crystal  case  method  remark  result
amorphous WO3  reaction W-O + HCl → W-Cl + H-O of one molecule with one W-O bond, at one 1.69 Å bond picked as typical, with the attacked W bonded to 5 O, and the leaving O to 1 W, in the product  r2SCAN+rVV10  a learned potential made the glass; its cells are open ones, with large voids; the attacked bond doesn't fully break  QTAIM charge of the attacked W center 3.01 e; atoms-in-molecules (AIM) net charge of the leaving oxygen -1.10 e; Bader charge of the chlorine from the molecule -0.55 e; Bader effective charge of the H atom that undergoes transfer 0.68 e
α-Ga2O3:Ta (R-3c) with 1.56% of Ga replaced by Ta (6.5 × 10^20 cm^-3)  neutral dopant array, unrelaxed cell (undoped r2SCAN lattice), site symmetry 1, SOC off  LAK on r2SCAN geometries  not checked against measurements; another form is close in energy, and other methods may prefer it  doping-induced valence band edge shift (aligned at the host cores) -0.029 eV; unfolded weight at the valence band edge Ev 97 %; VBM weight on Ta 0.0 %; Ev(minority spin) − Ev(majority spin) 0.002 eV; EC(doped) − EC(undoped) with the host cores aligned 0.015 eV; unfolded spectral weight of the conduction band minimum 96 %
sapphire (Al2O3)  complex of a C atom occupying an O lattice site and a Hf atom occupying an Al lattice site, charge 0, spin 1/2, about C1 symmetry, nucleus: Al with 5 O at 1.87 to 2.06 Å and 1 C at 1.91 Å, 1.91 Å from the atom with the most spin  HSE06  the isotropic part lacks core polarization  isotropic hyperfine parameter a for ²⁷Al -36.2 MHz; ²⁷Al dipolar hyperfine coupling b (A∥ = a_iso + 2b) -0.49 MHz
bare monoclinic HfO2(-111)  Si atom (bonded to 3 Cl and Si) of intact adsorbed Si2Cl6, coverage 0.76 per nm²  PBEsol ΔSCF on r2SCAN+rVV10 geometries  not checked against measurements; at best metastable, as a reacted form is lower  Si 2p3/2 binding energy shift relative to Si bonded to 3 Cl and Si in gas-phase Si2Cl6 -1.58 eV